Simulation summary

MgSnP2 (space group I-42d), temperature: 900, bands: hse06, carriers: electrons, doping: 19 by phonons at Γ and the response to a field (r2SCAN) => static relative permittivity supplied to AMSET 10.7, effective polar-optical-phonon (POP) energy 44 meV
pyrite-type MgSe2 by phonons at Γ and the response to a field (r2SCAN+rVV10) => static relative permittivity supplied to AMSET 9.9, effective polar-optical-phonon (POP) energy 37 meV